| Formula | Symmetry | Functional | Result |
|---|---|---|---|
| monoclinic Nb5Ti2 | #12 | r2SCAN | mass per unit volume 7.493 g/cm^3; mean distance to the closest neighbouring atom 2.746 angstrom; unit-cell edge length a 10.14 angstrom; unit cell dimension b 3.308 angstrom; length of lattice vector c 7.541 angstrom; lattice parameter β (conventional cell) 101.0 ° |
| cubic PbCd3Te4 | #215 | r2SCAN | volume per atom 38.4 Å³ per atom |